Computed values

tetragonal Pb₂CdBi₂ (space group I4/mmm) | DFT-r2SCAN (remark: doubtful: it relaxed to a cell whose proportions differ from the given one's by over 8%) | calculated band gap: 0.00 eV
tetragonal Sr₂NiO₄ (space group I4/mmm), AFM stacking of FM (110) layers | DFT-HSE06 | calculated band gap: 0.00 eV